Pm-3m CoAl(110) on P63/mmc Hf(10-11), fit 3
functional: r2SCAN+rVV10
interfacial work of separation: 4.21 J m⁻²
shortest interatomic distance across the interface: 2.45 Å
contact potential: 0.973 eV

NdS2(010)/Ge(100) interface, lattice match 2
functional: r2SCAN+rVV10 with HSE06 band edges
remark: 4f levels left out
valence-band offset (NdS2 minus Ge): -0.935 eV
conduction-band offset (NdS2 minus Ge): -0.589 eV

MgAl2O4(100)/InGaP2(001) [zincblende (100)] interface, lattice match 3
functional: r2SCAN+rVV10 with HSE06 band edges
valence-band offset (MgAl2O4 minus InGaP2): -3.28 eV
conduction-band offset (MgAl2O4 minus InGaP2): 2.21 eV

Y4C5(100) deposited on SiSe2(110)
functional: r2SCAN+rVV10
remark: this method failed a lab check: work of separation
interfacial work of separation: 1.06 J m⁻²

Pmmn CuTe(001) on F-43m GaP(100), fit 3
functional: r2SCAN+rVV10 with HSE06 band edges
remark: this method failed a lab check: a barrier's change between two metals on one substrate
electron barrier height: 2.02 eV
hole barrier height: 0.195 eV

junction between Ge and Si1−xGex (x = 0.5625), pseudomorphic on Si(110)
functional: HSE06 with spin–orbit coupling
conduction-band offset (Si0.4375Ge0.5625 minus Ge): -0.0206 eV
valence-band offset (Ge minus Si0.4375Ge0.5625): 0.488 eV
calculated bandgap of Ge: 0.173 eV
calculated bandgap of Si0.4375Ge0.5625: 0.640 eV

Fe(100) deposited on RbMnF3(100)
functional: r2SCAN+rVV10
shortest interatomic distance across the interface: 2.11 Å
interfacial dipole energy: 0.389 eV

ZnO2H2(010)/WSe2(0001) interface
functional: r2SCAN+rVV10 with HSE06 band edges
valence-band offset (ZnO2H2 minus WSe2): -2.30 eV
conduction-band offset (ZnO2H2 minus WSe2): 1.20 eV

2D heterostructure BiClTe/MoSe2
functional: HSE06 with r2SCAN's spin-orbit shift
calculated bandgap of MoSe2: 1.79 eV
calculated bandgap of BiClTe: 1.54 eV

tetragonal GeO2(100)/hexagonal CdSe(10-10) interface
functional: r2SCAN+rVV10 with HSE06 band edges
valence-band offset (GeO2 minus CdSe): -2.87 eV
conduction-band offset (GeO2 minus CdSe): -0.576 eV

Mo2N(001)/BaCl2(100) interface
functional: r2SCAN+rVV10 with HSE06 band edges
remark: this method failed a lab check: a barrier's change between two metals on one substrate
electron barrier height: 1.58 eV
hole barrier height: 4.67 eV

SrNbO3(010)/MgO(100) interface
functional: r2SCAN+rVV10 with HSE06 band edges
remark: this method failed a lab check: a barrier's change between two metals on one substrate
electron barrier height: 2.59 eV
hole barrier height: 4.10 eV

InAs(110)/Ba2SnO4(001) interface
functional: r2SCAN+rVV10 with HSE06 band edges
valence-band offset (InAs minus Ba2SnO4): 2.19 eV
conduction-band offset (InAs minus Ba2SnO4): -1.94 eV

Ga(010) on Li3PO4(110) (lithiophosphate structure)
functional: r2SCAN+rVV10
equilibrium interface separation deq: 2.62 Å

Ge(110) deposited on ThO2(110), lattice match 2
functional: r2SCAN+rVV10
interfacial work of separation: 1.22 J m⁻²
shortest interatomic distance across the interface: 1.95 Å
interfacial dipole energy: 3.18 eV

HfSe2(0001)/hexagonal BN(0001) interface
functional: r2SCAN+rVV10 with HSE06 band edges
valence-band offset (HfSe2 minus BN): 0.951 eV
conduction-band offset (HfSe2 minus BN): -3.57 eV

HfSe3 on GaS
functional: r2SCAN+rVV10 with HSE06 band edges
conduction-band offset (HfSe3 minus GaS): -1.11 eV

MnPt(110) deposited on Nb3Se4(10-10)
functional: r2SCAN+rVV10
interfacial work of separation: 1.66 J m⁻²
shortest interatomic distance across the interface: 2.56 Å
contact potential: 0.951 eV

ZnAs2(100)/NaCl(100) interface
functional: r2SCAN+rVV10 with HSE06 band edges
valence-band offset (ZnAs2 minus NaCl): 3.05 eV
conduction-band offset (ZnAs2 minus NaCl): -2.75 eV

Pm-3m PrCd(100) on Fm-3m Au(100)
functional: r2SCAN+rVV10
interfacial work of separation: 3.10 J m⁻²
shortest interatomic distance across the interface: 2.82 Å
contact potential: -2.32 eV

P63/mmc Hf(0001) on P63/mmc WS2(0001)
functional: r2SCAN+rVV10
shortest interatomic distance across the interface: 2.55 Å
interfacial dipole energy: 0.0255 eV

F-43m AlAs(110) on R-3m SrZrN2(10-14)
functional: r2SCAN+rVV10 with HSE06 band edges
valence-band offset (AlAs minus SrZrN2): 0.249 eV
conduction-band offset (AlAs minus SrZrN2): 1.08 eV

Zn2AsI [I-42d, no. 122]
functional: HSE06 with spin-orbit coupling where it matters, at 300 K
m*_DOS,h (HSE06): 0.45 mₑ

AlTi4N3(0001) deposited on CeO2(111)
functional: r2SCAN+rVV10
remark: this method failed a lab check: work of separation
interfacial work of separation: 3.67 J m⁻²

BaF2(111)/La3TaO7(110) interface, lattice match 2
functional: r2SCAN+rVV10 with HSE06 band edges
valence-band offset (BaF2 minus La3TaO7): -3.61 eV
conduction-band offset (BaF2 minus La3TaO7): 0.301 eV

hexagonal GaN(10-10)/monoclinic BiVO4(11-1) interface
functional: r2SCAN+rVV10 with HSE06 band edges
valence-band offset (GaN minus BiVO4): 0.539 eV
conduction-band offset (GaN minus BiVO4): 0.600 eV

LaGaO3(100) deposited on CaBr2(010)
functional: r2SCAN+rVV10
interfacial work of separation: 0.857 J m⁻²
shortest interatomic distance across the interface: 2.24 Å
interfacial dipole energy: -1.33 eV

I-42d CuGaSe2(110) on R-3m NaTmS2(10-14), fit 2
functional: r2SCAN+rVV10
interfacial work of separation: 0.545 J m⁻²
shortest interatomic distance across the interface: 2.23 Å
interfacial dipole energy: 1.53 eV

MgI2(01-11)/La2O2Te(102) interface, lattice match 2
functional: r2SCAN+rVV10 with HSE06 band edges
valence-band offset (MgI2 minus La2O2Te): -3.08 eV
conduction-band offset (MgI2 minus La2O2Te): -1.56 eV

Mo(110) on LaAlO3(10−10) (rhombohedral perovskite structure)
functional: r2SCAN+rVV10
remark: this method failed a lab check: a work of adhesion's change between two substrates
interfacial work of separation: 1.69 J m⁻²
work of adhesion (capped at twice the metal surface energy): 1.69 J m⁻²
equilibrium wetting angle θeq: 120 °

GdGaO3(001)/CsHgF3(110) interface
functional: r2SCAN+rVV10 with HSE06 band edges
remark: 4f levels left out
valence-band offset (GdGaO3 minus CsHgF3): 0.812 eV
conduction-band offset (GdGaO3 minus CsHgF3): 4.30 eV

SiO2(100) (P4_12_12)/ZnSnAs2(110) interface
functional: r2SCAN+rVV10 with HSE06 band edges
valence-band offset (SiO2 minus ZnSnAs2): -3.42 eV
conduction-band offset (SiO2 minus ZnSnAs2): 3.49 eV